When Mo on Zn's site in zinc-blende ZnS [F-43m] is calculated with r2SCAN (remark: this charge state isn't settled), the Bader charge of the Mo atom (defect charge +1) is 1.37 e and the Bader charge of the Mo atom (defect charge 0) is 1.12 e. We ran r2SCAN on the Mo_i defect in Si2CN4 [Aea2] and found that its Bader charge of the Mo atom (defect charge +3) is 1.74 e, its Bader charge of the Mo atom (defect charge +2) is 1.68 e, its Bader charge of the Mo atom (defect charge +1) is 1.67 e, its Bader charge of the Mo atom (defect charge 0) is 1.69 e, its Bader charge of the Mo atom (defect charge -1) is 1.52 e and its Bader charge of the Mo atom (defect charge -2) is 1.45 e. When the Mo_i defect in ordered In0.125Al0.875N [Cm] (ordered alloy) is calculated with r2SCAN, the Bader charge of the Mo atom (defect charge 0) is -0.22 e.